Simulation summary

Q: What does DFT-r2SCAN give for Mg3IrO6 in No. 148?
A: The u_rms of Mg along c at 298 K is 0.077 angstrom, the rms vibrational amplitude of magnesium in a direction perpendicular to c at 298 K is 0.075 angstrom, the u_rms of Ir along c at 298 K is 0.056 angstrom, the rms vibrational amplitude of iridium in a direction perpendicular to c at 298 K is 0.055 angstrom, the u_rms of O along c at 298 K is 0.079 angstrom and the rms vibrational amplitude of oxygen in a direction perpendicular to c at 298 K is 0.076 angstrom.

Task: estimate the DFT-r2SCAN result for K4IrO4 in No. 12.
Answer: root-mean-square displacement of potassium atoms along a at 298 K 0.138 angstrom, √⟨u_b²⟩ of K at 298 K 0.127 angstrom, u_rms of K along c at 298 K 0.134 angstrom, root-mean-square displacement of iridium atoms along a at 298 K 0.095 angstrom, √⟨u_b²⟩ of Ir at 298 K 0.088 angstrom and u_rms of Ir along c at 298 K 0.097 angstrom